r2SCAN gives Te on the P site (TeP) in SnPS<sub>3</sub> (P2<sub>1</sub>/c) (1/8 substitution) (remark: doubtful: the cells may differ in a second way, such as a distortion that only some of them made, so their differences needn't come from the stated change) a length of lattice vector a of 6.711 Å, a unit-cell parameter b of 7.760 Å, a c lattice constant of 11.82 Å and a change in average atomic volume of 5.773 %.
r2SCAN predicts that Li on the Pb site (LiPb) (site 3 of 4) in Pb<sub>8</sub>S<sub>6</sub>SeTe (P2/m) (1/16 substitution) has a length of lattice vector a of 7.368 Å, a unit-cell parameter b of 4.240 Å, a c lattice constant of 14.18 Å, an avg. dopant–NN distance (6 neighbors) of 2.910 Å and a change in average atomic volume of -2.362 %.
r²SCAN+D3(BJ) predicts that Sc2BiSbTe6 (Cm) has a length of lattice vector a of 7.331 Å, a unit-cell parameter b of 4.233 Å and a c lattice constant of 20.84 Å.
r2SCAN predicts that In substituting for Zn (next to 4 Se) in HgZn2Se2Te (P3m1) (1 in 8) has a length of lattice vector a of 4.287 Å, a c lattice constant of 10.45 Å, an avg. dopant–NN distance (4 neighbors) of 2.706 Å and a change in average atomic volume of 3.441 %.
HSE06 predicts that MgCd<sub>2</sub>ZnSe<sub>4</sub> (Pm) has a length of lattice vector a of 6.919 Å, a unit-cell parameter b of 4.227 Å and a c lattice constant of 7.345 Å.
r2SCAN predicts that MnCoSn<sub>4</sub> (C2/m) (remark: doubtful) has a length of lattice vector a of 9.160 Å, a unit-cell parameter b of 11.56 Å and a c lattice constant of 6.480 Å.
PBEsol predicts that Fe<sub>3</sub>CoSi<sub>4</sub> (R3) has a length of lattice vector a of 6.221 Å and a c lattice constant of 7.647 Å.
r2SCAN gives Sr<sub>8</sub>MgIn<sub>2</sub> (Immm) a length of lattice vector a of 5.763 Å, a unit-cell parameter b of 9.746 Å and a c lattice constant of 16.41 Å.
r²SCAN+D3(BJ) gives Br on the I site (BrI) (site 2 of 3) in Ta<sub>3</sub>TeI<sub>7</sub> (P6<sub>3</sub>mc) (1/28 substitution) a length of lattice vector a of 7.614 Å, a c lattice constant of 14.03 Å, an avg. dopant–NN distance (2 neighbors) of 2.564 Å and a change in average atomic volume of -0.478 %.
PBEsol gives Sb on the Se site (SbSe) in GdCuOSe (P4/nmm) (1/8 substitution) a length of lattice vector a of 3.884 Å, a c lattice constant of 8.701 Å, an avg. dopant–NN distance (4 neighbors) of 2.553 Å and a change in average atomic volume of 1.968 %.
r2SCAN gives Ru on the Ir site (RuIr) in ullmannite-type IrSbSe (P2<sub>1</sub>3) (1/8 substitution) a length of lattice vector a of 6.227 Å, an avg. dopant–NN distance (6 neighbors) of 2.566 Å and a change in average atomic volume of -0.141 %.
r2SCAN predicts that As on the Se site (AsSe) (site 1 of 6) in Cd<sub>2</sub>Zn<sub>2</sub>Se<sub>3</sub>Te (Cm) (1/12 substitution) has a length of lattice vector a of 28.77 Å, a unit-cell parameter b of 4.194 Å, a c lattice constant of 7.404 Å, an avg. dopant–NN distance (4 neighbors) of 2.496 Å and a change in average atomic volume of -0.263 %.
r2SCAN predicts that VPt<sub>3</sub> (P2<sub>1</sub>/m) has a length of lattice vector a of 4.784 Å, a unit-cell parameter b of 5.465 Å, a c lattice constant of 9.103 Å, a crystallographic density D<sub>x</sub> of 18.06 g/cm^3, a mean nearest-neighbor separation of 2.686 Å and a ∠(a, c) of the conventional cell of 100.5 °.
r2SCAN predicts that Mg substituting for In in InGaAl2N4 (P-42c) (1 in 4) has a length of lattice vector a of 4.542 Å, a c lattice constant of 9.058 Å, an avg. dopant–NN distance (4 neighbors) of 2.095 Å and a change in average atomic volume of -0.896 %.
r2SCAN predicts that Te substituting for P (8-fold site) in Sr2HgP2 (Cmc21) (1 in 12) has a length of lattice vector a of 4.417 Å, a unit-cell parameter b of 16.65 Å, a c lattice constant of 7.583 Å, an avg. dopant–NN distance (8 neighbors) of 3.300 Å and a change in average atomic volume of 3.191 %.
r2SCAN predicts that Si substituting for Ge in Y8GaGe3Te4 (R-3m) (1 in 6) has a length of lattice vector a of 8.456 Å, a c lattice constant of 21.49 Å, an avg. dopant–NN distance (6 neighbors) of 2.898 Å and a change in average atomic volume of -0.112 %.